DFT results

At the r2SCAN meta-GGA level, a substitutional Ag impurity at the Sb site (Ag_Sb) in hexagonal Hf4SbAs2P (#187) (substituted fraction x = 1/4) shows a density of states within about 0.4 eV of the Fermi level of 0.356 states/eV per atom.

According to BEEF-vdW, a substitutional Hf impurity at the Sc site (Hf_Sc) in monoclinic InZr4Sc (#12) (substituted fraction x = 1/6) has a density of states within about 0.4 eV of the Fermi level of 1.205 states/eV per atom.

At the r2SCAN meta-GGA level, a neutral Y vacancy (V_Y) in tetragonal NbTiY2Ge2 (#115) (cell size N_atoms = 24) shows a density of states within about 0.4 eV of the Fermi level of 0.714 states/eV per atom.

At the vdW-DF level, trigonal SnAl2Ba3O9 (#164) shows a density of states within about 0.4 eV of the Fermi level of 0.759 states/eV per atom.

At the DFT-LDA level, cubic NiSbTe (#198) shows a density of states within about 0.4 eV of the Fermi level of 0.496 states/eV per atom.

At the SOGGA level, a substitutional N impurity at the C site (N_C) (site 7 of 8) in rhombohedral MoW2Si5C8 (#160) (12.5% N doping) shows a density of states within about 0.4 eV of the Fermi level of 0.394 states/eV per atom.

According to HSE06 hybrid DFT, FrAlGe (P4/nmm) (remark: doubtful) has a density of states within about 0.4 eV of the Fermi level of 0.098 states/eV per atom.

At the BEEF-vdW level, a neutral Pd vacancy (5-fold site) in La2Pd3InSn4 (P-4m2) (30-atom cell) shows a density of states within about 0.4 eV of the Fermi level of 0.486 states/eV per atom.